Calculated properties

| Formula | Symmetry | Theory | Rigidity modulus [GPa] | E [GPa] |
|---|---|---|---|---|
| Nb2CN | I4_1/amd | DFT (r2SCAN) | 175 | 442 |
| W5O14 | Cmmm | DFT (r2SCAN) | 102 | 265 |
| CrO2 | Pnma | DFT (r2SCAN) | 67 | 172 |
| CdSiTe3 | P-31m | r2SCAN+D4 | 8.7 | 23.3 |
| In2SiS | P3m1 | DFT (r2SCAN) | 18 | 47 |
| Lu5Co3 | P4/ncc | DFT (PBEsol) | 30 | 80 |
| KScS2 | R-3m | r2SCAN+rVV10 | 36 | 89 |
| ZnSc8Hf6N15 | C2/m | DFT (r2SCAN) | 169 | 407 |
| Nb4CoSi | P4/mcc | DFT (r2SCAN) | 109 | 276 |
| CrMo8O27 | Ama2 | r2SCAN+U | 36 | 83 |
| Hf4AsN4Br2 | R-3m | r2SCAN+D4 | 28 | 75 |
| Sr4Bi3 | I-43d | r2SCAN+rVV10 | 17 | 43 |